Simulation summary

Q: What does r2SCAN+rVV10 give for an O atom (bonded to C) of intact adsorbed CoCp(CO)2 on clean Ir(111) (surface concentration Γ = 0.98 nm⁻²) (remark: partly dissociated, with a bond stretched by over 18%; at best metastable, as a reacted form is lower)?
A: The d(O–C) is 1.17 Å and the perpendicular height above the outermost heavy atom of the adsorbate-free substrate is 2.9 Å.